compound; symmetry; method; mean interatomic distance between germanium and its 3 nearest neighbouring atoms [Å]; mean interatomic distance between silicon and its 3 nearest neighbouring atoms [Å]
Hg4SiGe3Se4; No. 8; GGA-PBEsol; 2.610; 2.479